Within r2SCAN, TiNi₂Pt (Cmcm, orthorhombic) is found to have a cell volume per atom of 12.7 Å^3/atom.
OsSeS (P2₁3, cubic) was studied in HSE06, where its cell volume per atom equals 16.0 Å^3/atom.
Within r2SCAN, neodymium iridate (Imm2, orthorhombic) is found to have a cell volume per atom of 12.7 Å^3/atom.
Ca₆Mg₂Sb₂Te₅ (R3̄m, rhombohedral) was studied in r²SCAN+rVV10, where its cell volume per atom equals 30.8 Å^3/atom.
SrHo₂Te₄ (R3̄m, rhombohedral) was studied in r²SCAN+rVV10, where its cell volume per atom equals 34.7 Å^3/atom.
Within r2SCAN, samarium digermanate pyrochlore is found to have a cell volume per atom of 11.6 Å^3/atom.
Within r²SCAN+U, K₂CuNiO₄ (Pmn2₁, orthorhombic) is found to have a cell volume per atom of 17.2 Å^3/atom.
Zr₂CdC (P6₃/mmc, hexagonal) was studied in r2SCAN, where its cell volume per atom equals 18.4 Å^3/atom.